[rev-vdW-DF2] Zr₂PS₂ (P3̄m1): formation energy = -1.54 eV/atom
[DFT-HSE06] SrLaON (P4/mmm): formation energy = -2.02 eV/atom
[DFT-r2SCAN] tantalum tungsten hydride (Ta₂WH₃) (Cccm): formation energy = 0.00 eV/atom
[DFT-r2SCAN] CsYO2 (P63/mmc): formation energy = -2.89 eV/atom
[DFT-PBE] Hf2PdCu (Fm-3m): formation energy = -0.34 eV/atom
[DFT-r2SCAN] K3LiCa4(BO3)4 (R3): formation energy = -2.74 eV/atom
[DFT-r2SCAN] thallium mercury sulfide (Tl₂HgS₂) (C2/m): formation energy = -0.32 eV/atom
[DFT-r2SCAN] NaAgBi (P63/mmc): formation energy = -0.17 eV/atom
[r2SCAN+rVV10] BaMgSbAs (I4/mmm): formation energy = -1.05 eV/atom
[DFT-r2SCAN] 1111-type CaFeAsH: formation energy = -0.70 eV/atom
[DFT-r2SCAN] Hf₄Sn₂B₂C (R3̄m): formation energy = -0.80 eV/atom
[DFT-r2SCAN] lithium palladium hydride (Li₄PdH₄) (R3̄m): formation energy = -0.41 eV/atom
[r2SCAN+rVV10] Ba2HfWO7 (Ama2): formation energy = -3.25 eV/atom
[vdW-DF-cx] Pb(OH)Cl (C2/m): formation energy = -1.21 eV/atom; vs experimental value: Pb(OH)Cl (laurionite, Pnma): formation enthalpy -110.1 kcal/mol
[r2SCAN+rVV10] potassium lithium palladium arsenide (KLiPdAs₂) (Cmcm): formation energy = -0.59 eV/atom
[DFT-r2SCAN] TlPb(CO₃)F (P6̄m2): formation energy = -1.60 eV/atom
[r2SCAN+rVV10] TiGePo (I4/mmm): formation energy = -0.43 eV/atom
[DFT-r2SCAN] calcium nickel copper phosphide (CaNiCuP₂) (I4̄m2): formation energy = -0.79 eV/atom
[r2SCAN+rVV10] magnesium lead arsenide (MgPb₂As₂) (R3̄m): formation energy = -0.28 eV/atom
[r2SCAN+rVV10] sodium aluminum antimonide (Na₃AlSb₂) (Ibam): formation energy = -0.49 eV/atom
[DFT-r2SCAN] Ba-Ag compound BaAg₅ (P6/mmm): formation energy = -0.16 eV/atom
[DFT-r2SCAN] thallium bismuth molybdenum oxide (TlBiMo₂O₈) (I222): formation energy = -1.86 eV/atom
[r2SCAN+rVV10] K₂MgMo₂O₈·2H₂O (P1̄): formation energy = -2.01 eV/atom
[r2SCAN+rVV10] Rb4Zr3Se14 (C2/c): formation energy = -1.18 eV/atom